{"compound": "amorphous HfO₂ with 6.7 OH per 100 Å² of surface", "system": "reaction O-H* + Hf(OiPr)4 → O-Hf(OiPr)3* + iPrOH (Hf(OiPr)4 = tetraisopropoxohafnium) at a full inhibitor layer of aniline (bound by aniline + OH* → C6H6N* + H2O; 4.2 per nm²), less one molecule per cell,, lateral cell area 1.19 nm², under 10 Pa of gas", "method": "transition-state theory on HSE06-D3(BJ)//r2SCAN+rVV10", "remark": "not checked against measurements; a surface atom is drawn up, over an unknown barrier; crowded by its periodic images; from a constrained structure, not a true saddle; one patch of a glass that a learned potential made; the true top may be higher; with estimated vibrations", "log10 of the net turnover frequency in s⁻¹ at 150 °C, neglecting competing reactions": -6.0, "log10 of the net turnover frequency in s⁻¹ at 250 °C, neglecting competing reactions": -6.2, "log10 of the net turnover frequency in s⁻¹ at 350 °C, neglecting competing reactions": -6.3}
{"compound": "bare W(110)", "system": "reaction HfCl4 → HfCl3* + Cl* at a full inhibitor layer of (3-aminopropyl)triethoxysilane (bound by APTES → SiC7H18NO2* + C2H5O*; 1.3 per nm²), less one molecule per cell,, 1.48 nm² cell, gas at 10 Pa", "method": "transition-state theory on r2SCAN+rVV10", "remark": "not checked against measurements; the product can fall back, so it assumes a further step that takes 1 s; with estimated vibrations", "log10 of the net turnover frequency in s⁻¹ at 150 °C, neglecting competing reactions": -0.9, "log10 of the net turnover frequency in s⁻¹ at 250 °C, neglecting competing reactions": -0.6, "log10 of the net turnover frequency in s⁻¹ at 350 °C, neglecting competing reactions": -0.5}
{"compound": "pristine Ru(0001)", "system": "reaction [C2H3O2]* + CoCp(CO)2 → [C2H3O2]Co(C5H5)(CO)* + CO (CoCp(CO)2 = dicarbonyl(cyclopentadienyl)cobalt) at a full inhibitor layer of acetic acid (bound by AcOH → C2H3O2* + ½ H2; 7.6 per nm²), lateral cell area 1.57 nm², under 10 Pa of gas", "method": "transition-state theory on optB88-vdW//r2SCAN+rVV10", "remark": "not checked against measurements; its electronic state is in doubt; with estimated vibrations", "log10 of the net turnover frequency in s⁻¹ at 150 °C, neglecting competing reactions": -22.5, "log10 of the net turnover frequency in s⁻¹ at 250 °C, neglecting competing reactions": -18.5, "log10 of the net turnover frequency in s⁻¹ at 350 °C, neglecting competing reactions": -15.8}
{"compound": "pristine Mo(110)", "system": "reaction Ru(tmm)(CO)3 → C7H5O3Ru* + H* (by C-H scission; Ru(tmm)(CO)3 = tricarbonyl(trimethylenemethane)ruthenium) at a full inhibitor layer of acetic acid (bound by AcOH → C2H3O* + O* + ½ H2; 3.9 per nm²), less one molecule per cell,, lateral cell area 1.54 nm², under 10 Pa of gas", "method": "transition-state theory on rev-vdW-DF2//r2SCAN+rVV10", "remark": "not checked against measurements; assumes that the H is carried off; no path to this product was searched; with estimated vibrations", "log10 of the net turnover frequency in s⁻¹ at 150 °C, neglecting competing reactions": -6.9, "log10 of the net turnover frequency in s⁻¹ at 250 °C, neglecting competing reactions": -6.2, "log10 of the net turnover frequency in s⁻¹ at 350 °C, neglecting competing reactions": -5.6}
{"compound": "methylated a-SiO₂ (SiOCH model) with 2.8 Si-CH₃ and 1.4 OH per nm²", "system": "reaction O-H* + NiCp2 → O-Ni(C5H5)* + CpH (NiCp2 = bis(cyclopentadienyl)nickel) at a full inhibitor layer of (dimethylamino)trimethylsilane (bound by SiMe3(NMe2) + H* → SiC3H9* + C2H7N; 0.7 per nm²), lateral cell area 1.45 nm², under 10 Pa of gas", "method": "transition-state theory on rev-vdW-DF2//r2SCAN+rVV10", "remark": "not checked against measurements; one patch of a glass that a learned potential made; the slab may have a lower form; with estimated vibrations", "log10 of the net turnover frequency in s⁻¹ at 150 °C, neglecting competing reactions": -9.2, "log10 of the net turnover frequency in s⁻¹ at 250 °C, neglecting competing reactions": -7.5, "log10 of the net turnover frequency in s⁻¹ at 350 °C, neglecting competing reactions": -6.4}
{"compound": "bare TiN(100)", "system": "reaction Mo(CO)6 → Mo(CO)5* + CO* at a full inhibitor layer of pyridine (bound by pyridine → C5H4N* + ½ H2; 4.5 per nm²), less one molecule per cell,, 1.78 nm² cell, gas at 10 Pa", "method": "transition-state theory on r2SCAN+rVV10", "remark": "not checked against measurements; its electronic state is in doubt; the product can fall back, so it assumes a further step that takes 1 s; with estimated vibrations", "log10 of the net turnover frequency in s⁻¹ at 150 °C, neglecting competing reactions": -12.7, "log10 of the net turnover frequency in s⁻¹ at 250 °C, neglecting competing reactions": -13.3, "log10 of the net turnover frequency in s⁻¹ at 350 °C, neglecting competing reactions": -13.7}
{"compound": "pristine Cu(111)", "system": "reaction Ru(tmm)(CO)3 → Ru(tmm)(CO)2* + CO* (Ru(tmm)(CO)3 = tricarbonyl(trimethylenemethane)ruthenium) at a full inhibitor layer of butanethiol (bound by BuSH → C4H9S* + ½ H2; 6.1 per nm²), lateral cell area 1.48 nm², under 10 Pa of gas", "method": "transition-state theory on optB88-vdW//r2SCAN+rVV10", "remark": "not checked against measurements; a structure isn't fully relaxed; a surface atom is drawn up, over an unknown barrier; from a constrained structure, not a true saddle; the final products' energy is unknown; the inhibitors move aside, over an unknown barrier; with estimated vibrations", "log10 of the net turnover frequency in s⁻¹ at 150 °C, neglecting competing reactions": -42.0, "log10 of the net turnover frequency in s⁻¹ at 250 °C, neglecting competing reactions": -34.2, "log10 of the net turnover frequency in s⁻¹ at 350 °C, neglecting competing reactions": -28.9}